Calculated properties

crystal	case	theory	remark	nuclear quadrupole coupling constant C_Q of ⁷¹Ga [MHz]
gallium zinc oxide (amorphous, 1 Ga per 1 Zn)	Ga atom (bonded to 4 O at 1.82 to 1.87 Å), no defects, quench #7	r2SCAN with semicore states	such values missed their lab check; a learned potential made the glass	9.5
gallium zinc oxide (amorphous, 5 Ga per 1 Zn)	Ga atom (bonded to 6 O; to 5 O without the defect; 2.47 Å from the defect) at interstitial H (charge -1; as a hydroxyl; nearest metals Ga at 2.4 Å, Ga at 2.5 Å, Ga at 2.8 Å, Ga at 3.0 Å and Ga at 3.2 Å)	LAK on r2SCAN geometries	such values missed their lab check; a learned potential made the glass; metals trap two of the electrons; includes a lasting rearrangement of the glass; the sign means little, as η is near 1	-11.0